HISS predicts that a Ga vacancy near the interface of SiO2 on the polar faces of GaN (0.6 Å into the GaN from interface 1, the Ga face, (0001), of GaN against SiO2, at a site bonded to 3 N + 1 O, Fermi level at the VBM of GaN, against α-Ga) (remark: one site in one model; includes a wider rearrangement of the stack; the carrier is trapped on other atoms nearby; a hybrid's energy for a metal is a doubtful reference; not checked against measurements) has a formation energy (charge +2) of 1.80 eV and a formation energy (charge 0) of 6.43 eV.
optB88-vdW//rev-vdW-DF2 gives Al(N(CH3)2)Cl adsorbed on Al-terminated D023-ZrAl3(110) (remark: the same calculation in rev-vdW-DF2 missed its lab check) a formation energy (against Al(s), CH4(g), NH3(g), HCl(g) and H2(g)) of -1.60 eV.
RPBE//rev-vdW-DF2 predicts that Cu(cyclo[CCH2CH2CHCHCH2CH2CH]) adsorbed on Al/Cu-terminated θ-CuAl2(101) (remark: the same calculation in rev-vdW-DF2 missed its lab check) has a formation energy (against Cu(s), CH4(g) and H2(g)) of 9.91 eV.
RPBE//rev-vdW-DF2 predicts that SiClN(CH3)2 adsorbed on the (010) surface of ScSi with mixed Sc/Si termination (lattice parameters c < a < b) (remark: the same calculation in rev-vdW-DF2 missed its lab check; some starts fell apart, so it may be short-lived) has a formation energy (against CH4(g), NH3(g), SiH4(g), HCl(g) and H2(g)) of 1.07 eV.
rev-vdW-DF2 gives CH* on Al/Cu-terminated η2-CuAl(001), Miller indices in the b < c < a setting (remark: this method missed its lab check) a formation energy (against CH4(g) and H2(g)) of 1.37 eV.
optB86b-vdW on r2SCAN geometries predicts that a V_Rh⁰ center in orthorhombic RhSi [Pnma] (element-rich limits at μi = μi(pure element) or where a vacancy formation energy reaches zero, other compounds neglected) (remark: not checked against measurements) has a formation energy (Rh-rich) of 2.73 eV and a formation energy (Si-rich) of 1.16 eV.
HISS gives substitutional F on the O site in amorphous In-Ga-O (In:Ga = 1:5) (relative to half a molecule each of F2 and O2, electron chemical potential at the CBM, O site with original nearest neighbours Ga at 1.84, 1.87 Å and In at 2.09 Å) (remark: a learned potential made the glass; not checked against measurements; one site in one model; includes a lasting rearrangement of the glass) a formation energy (charge +1) of -0.55 eV.
RPBE//rev-vdW-DF2 predicts that Rh(cyclo[C(CH2)CHCHCHCH]) adsorbed on Rh(211) precovered with 5.6 O per nm² (1.07 nm² cell) (remark: the same calculation in rev-vdW-DF2 missed its lab check on clean surfaces; the search may have missed a lower arrangement of the layer) has a formation energy (against Rh(s), CH4(g) and H2(g)) of 7.10 eV.
r2SCAN+rVV10//rev-vdW-DF2 predicts that Hf(NH2)CpCl adsorbed on Hf/N-terminated HfN(100) (remark: the same calculation in rev-vdW-DF2 missed its lab check) has a formation energy (against Hf(s), CH4(g), HCl(g), NH3(g) and H2(g)) of 0.34 eV.
DD-PBE0 gives oxygen interstitial (O_i) in amorphous In-Zn oxide with In:Zn = 5:1 (at a site where it rests at charge 0 as a peroxide ion, with O bonded to Zn at 2.02 Å, Zn at 2.04 Å, In at 2.26 Å, and O bonded to In at 2.14 Å, In at 2.15 Å, Fermi level at the conduction band minimum, against ½O2) (remark: a learned potential made the glass; not checked against measurements, and a related check on crystals missed; a single hole may be bound too weakly; one site in one model; includes a lasting rearrangement of the glass) a formation energy (charge -1) of 0.00 eV.
r2SCAN+rVV10//rev-vdW-DF2 gives HCO adsorbed on Ru(10-15) precovered with 1.8 PhEt per nm² (1.69 nm² cell, PhEt: ethylbenzene) (remark: the same calculation in rev-vdW-DF2 missed its lab check on clean surfaces) a formation energy (against CH4(g), H2O(g) and H2(g)) of 0.94 eV.
RPBE//rev-vdW-DF2 gives SiF3 adsorbed on the Co/Si-terminated CoSi2(110) surface (remark: the same calculation in rev-vdW-DF2 missed its lab check) a formation energy (against HF(g), SiH4(g) and H2(g)) of -3.76 eV.